Crystal & Symmetry & System & Theory & Remark & Result \\
\hline
CdCo₂F₆ & No. 162 & (101̄1) surface, 13.2 Å film & HSE06 & - & surface energy σ 0.45 J m-2 \\
Bi₂InSe₄ & No. 55 & - & PBEsol & - & E_form -0.33 eV/atom \\
Zr5Ru6Al & C2/m & Ta substituting for Zr (site 3 of 3), 1 in 10 & vdW-DF3-opt2 & - & density of states within about 0.4 eV of the Fermi energy 0.281 states/eV per atom \\
CaCu₂MgP₂ & No. 164 & - & r2SCAN & - & cell volume per atom 16.7 A^3/atom \\
S₂Se₂VW & No. 156 & - & r²SCAN+rVV10 & - & density of states within about 0.4 eV of the Fermi energy 0.199 states/eV per atom; spin polarisation near the Fermi level -33.33 %; largest local magnetic moment (spin contribution) 0.992 μB \\
Mg₄O₇Zn₃ & No. 44 & chlorine on the oxygen site (site 2 of 7), 14.3% Cl & HSE06 & - & calculated largest gap near E_F 0.466 eV; calculated HOMO-LUMO gap 0.000 eV \\
Pd2Cu2Sn & C2/m & (110) surface, 10.1 Å film & optB88-vdW & doubtful & density of states within about 0.2 eV of the Fermi energy 0.418 states/eV per atom \\
ordered Cs₀.₂Rb₀.₈Br & No. 139 & (110) surface, 6.9 Å film & HSE06 & - & electron affinity (EA) 1.23 eV \\
La2RhSi3 & P6/mmm & Ga substituting for Si, 1 in 12 & r2SCAN & - & density of states within about 0.4 eV of the Fermi energy 0.461 states/eV per atom \\
Y2Pt6P & C2/m & neutral Pt interstitial, 36-atom cell & SG4 & - & density of states within about 0.4 eV of the Fermi energy 0.401 states/eV per atom \\
Fe₂GaNi & No. 139 & (100) surface, 6.9 Å film & PBEsol & - & density of states within about 0.2 eV of the Fermi energy 0.956 states/eV per atom; spin polarisation near the Fermi level -47.06 %; largest local magnetic moment (spin contribution) 2.638 μB \\
Hf₄N₅ & No. 87 & phosphorus on the nitrogen site (4-fold site), 1 in 20 & vdW-DF & - & density of states within about 0.4 eV of the Fermi energy 0.195 states/eV per atom \\